DFT results

Task: estimate the HSE06 on r2SCAN+rVV10 geometries result for Lu substituting for Al at the 180° domain wall on (11-20) in wurtzite AlN (the armchair inversion boundary, charge 0, one defect per 107 Å² of wall, wall moving held flat) (remark: not checked against measurements).
Answer: activation energy of the single wall step that crosses the defect, taken in the easier direction 1.844 eV, activation energy of the single wall step that crosses the defect, taken in the harder direction 1.844 eV, overall energy barrier for the domain wall to pass the defect, easier direction 2.109 eV, overall energy barrier for the domain wall to pass the defect, harder direction 2.109 eV and intrinsic domain-wall motion barrier (no defect) for the same wall area 2.017 eV

Task: estimate the DFT (PBEsol) result for a 6-atom Mo cluster on bare Si0.5Ge0.5(100), with buckled dimers (p(2×2)) (lowest form found, unreacted with the surface) (remark: the same calculation in r2SCAN+rVV10 missed its lab check; may include a change of the surface itself; an atom lies within the surface; a larger cell may hold a lower, longer shape; rests on an intact structure that is metastable against reacting with the surface).
Answer: formation energy per metal atom (reference: bulk metal) 1.38 eV, cohesive energy per atom of the adsorbed cluster, including its bonding to the surface, vs. free atoms (positive = bound) 5.74 eV and binding energy relative to separate adsorbed clusters of 3 and 3 atoms (positive if bound) 0.76 eV

Task: estimate the HSE06 on r2SCAN geometries result for an O atom (bonded to 1 In, 1 Ga and 2 Zn; 2.59 Å from the defect) at an O vacancy holding one H (charge -1; as H on metal; the missing O was bonded to 2 In, 1 Ga and 1 Zn; nearest metals Zn at 1.9 Å, Ga at 2.0 Å, In at 2.6 Å, In at 2.8 Å and Ga at 3.2 Å) in low-density amorphous InGaZnO<sub>4</sub> (5.53 g/cm³) (remark: such values missed their lab check; a learned potential made the glass; metals trap two of the electrons, and in HSE06 such forms are almost never as stable as charge +1; the sign means little, as η is near 1).
Answer: C_Q(¹⁷O) 3.34 MHz

Q: What does transition-state theory on RPBE//r2SCAN+rVV10 give for the etch step (*Ge)(*GeH)2GeF + HF(g) → (*Ge)(*GeH)GeF2 + *GeH2 (HF breaking the Ge-Ge chain bond) on H-covered Ge(110) with one adatom bound to each topmost Ge (1.36 nm² cell) (remark: r2SCAN+rVV10 missed its lab check on barriers)?
A: The base-10 logarithm of the reaction rate in s⁻¹ per unoccupied site, starting from the gaseous reactant at 1 Torr and 25 °C is -28.7, the base-10 logarithm of the reaction rate in s⁻¹ per unoccupied site, starting from the gaseous reactant at 1 Torr and 250 °C is -15.1, the base-10 logarithm of the reaction rate in s⁻¹ per unoccupied site, starting from the gaseous reactant at 1 Torr and 600 °C is -7.7, the log10 of the forward rate constant (s⁻¹) at 25 °C, starting from the adsorbed reactant is -22.6 and the log10 of the forward rate constant (s⁻¹) at 250 °C, starting from the adsorbed reactant is -7.7.

Q: What does HSE06 (partly with r2SCAN force constants) + T-matrix and Boltzmann transport give for a P substitutional on Ga in zinc blende GaSb in F-43m, cubic (neutral, 1e20 defects/cm³, 300 K, relaxation-time approximation) (remark: the same calculation in r2SCAN missed its lab check; rough, as its electronic state depends on the k-points; the force constants are rough)?
A: The upper cutoff frequency for 50% of the cumulative phonon thermal conductivity is 1.8 THz and the phonon mean free path ℓ at which the normalised accumulated κ is 50% is 82 nm.

Task: estimate the DFT (r2SCAN) result for a Zn atom (neighbours O at 1.84, 1.87 and 2.16 Å; nearest metal Zn at 2.81 Å; 2.08 Å from the defect) at an O vacancy (charge +1; the missing O was bonded to 1 In and 3 Zn; nearest metals Zn at 1.5 Å, Zn at 2.1 Å, In at 2.5 Å, Zn at 3.5 Å and Ga at 3.6 Å) in amorphous In-Ga-Zn-O (In:Ga:Zn = 2:1:2) (remark: a learned potential made the glass; it may ionize in a larger cell; this form is never the stable one in HSE06).
Answer: l = 0 component of the spin population in the atom's PAW augmentation sphere 0.015 electrons, p spin population ρ<sub>p</sub> inside the atom's PAW sphere 0.027 electrons and n<sub>d</sub>↑ − n<sub>d</sub>↓ in the atom's PAW sphere 0.017 electrons

Task: estimate the ωB97M-V//ωB97X-D3(BJ) result for the gas-phase reaction Sn(O)H⁻ → SnH + O⁻ (remark: not checked against measurements).
Answer: dissociation energy (T = 0 K) 4.34 eV

Task: estimate the PBEsol on rescaled r2SCAN geometries result for an isolated [110] wire in vacuum, 0.95 nm in diameter, of tetragonal MoSi<sub>2</sub> in I4/mmm, tetragonal (24 atoms per repeat, as Mo8Si16, 300 K, current along the wire) (remark: not checked against measurements; partly reconstructed from the ideal cut; functionals differ widely on its moments; the k-mesh may miscount a channel).
Answer: ballistic conductance 3.90 G₀, area-specific ballistic conductance G<sub>bal</sub>/A 0.429 ×10¹⁵ S/m², ballistic G/A as a fraction of the bulk value 3.52 and electrical conductivity normalized to the bulk value for the same constant relaxation time 1.40

Q: What does ωB97M-V//ωB97X-D3(BJ) give for the C<sub>2</sub>H<sub>4</sub>⁺ + YCl<sub>3</sub> + 2e⁻ fragmentation channel of gas-phase YCl<sub>3</sub>(C<sub>2</sub>H<sub>4</sub>) under electron impact (remark: not checked against measurements)?
A: The 0 K thermochemical limit for the reaction is 11.04 eV.

Q: What does HSE06 on r2SCAN+rVV10 geometries give for perovskite SrTiO3 with 4 Hf for Ti in 8 formula units (one quasi-random cell, stress-free) (remark: not checked against measurements)?
A: The ΔE<sub>f</sub> w.r.t. 0.5 SrTiO<sub>3</sub> + 0.5 SrHfO<sub>3</sub> (both perovskite) is 78.9 meV per formula unit.

Q: What does vdW-DF2 give for EtSH adsorbed on bare Pd(111) (coverage 0.95 per nm², intact) (remark: the same calculation in r2SCAN+rVV10 missed its lab check)?
A: The adsorption energy, defined as E(adsorbate/surface) − E(surface) − E(free adsorbate) is -0.92 eV.

Task: estimate the vdW-DF2 result for NbCl<sub>5</sub> on the 0.25 ML fcc-O (2×2) precovered Ir(111) surface (coverage 0.98 per nm², intact) (remark: partly dissociated, with a bond stretched by over 18%; at best metastable, as a reacted form is lower in r2SCAN+rVV10; a bond of the surface opens).
Answer: shortest bond from adsorbate Nb to surface O 1.83 Å